Calculated properties

## NbW3Se7Te in P3m1, uniaxial strain ε = -1.5% along [1-100]
r2SCAN+D3(BJ) results
lattice constant a: 3.322 Å
lattice constant c: 26.46 Å
density: 8.618 g/cm³
mean distance to the nearest neighbour: 2.551 Å
shortest distance from Nb to its first shell of neighbours: 2.546 Å
longest distance from Nb to its first shell of neighbours: 2.773 Å

## rhenium gallium carbide (Re2GaC) in P-6m2
DFT-PBEsol results
formation energy: 0.13 eV per atom

## MnFe in Cmmm, +2.4% biaxial strain in the (010) plane
DFT-PBEsol results
remark: doubtful
net magnetic moment: 0.01 μB per atom

## BaCu2SiTe4 in I222
TASK results
mean electron effective mass: 0.33 electron masses

## cobalt monogermanide in P63/mmc
MS2 results
volume: 13.2 Å³ per atom

## As2SSe2 in C2/m, at p = 2 GPa
r2SCAN+D4 results
volume: 22.1 Å³ per atom

## magnesium mercury zinc sulfide (Mg2Hg3ZnS6) in P3m1
PET-OMat-S (machine-learned potential) results
remark: without LO-TO splitting
highest zone-center phonon frequency: 353 cm⁻¹

## Ca2ZrSnS6 in P21/c, +1.6% biaxial strain in the (001) plane, other dimensions held
DFT-PBEsol results
mean electron effective mass: 0.46 electron masses

## intermetallic FeCo2Al3 in I4/mmm, I4/mmm configuration, 67% heteroatomic pairs
DFT-PBEsol results
bulk modulus: 195 GPa

## ReTe2Cl12 in P-1, uniaxial strain ε = -1.2% along [001]
r2SCAN-L results
largest spin moment on one atom: 2.216 μB

## indium aluminum chloride (InAlCl6) in C2, uniaxial strain ε = +1.5% along [100]
EV93 results
theoretical smallest direct gap: 4.439 eV

## hafnium tin platinum sulfide (HfSnPt2S8) in P2/m, biaxially strained by -2% in the (001) plane
HISS+SOC results
theoretical band gap: 1.10 eV

## InGa6N4As3 in R3m, biaxially strained by +1% in the (0001) plane
DFT-r2SCAN results
volume: 16.8 Å³ per atom

## Sn3Si4Ge7 in R3m, R3m configuration, 14% heteroatomic pairs
PET-OMat-S (machine-learned potential) results
energy relative to the R3m order with 29% unlike pairs: -0.773 meV/atom

## yttrium indium gallium antimonide (Y2InGa2Sb5) in I4mm
OFR2 results
remark: doubtful
density of states within about 0.2 eV of the Fermi level: 0.440 states/eV per atom

## vanadium pentasulfide in Pmmn
rVV10 results
formation energy: -0.66 eV per atom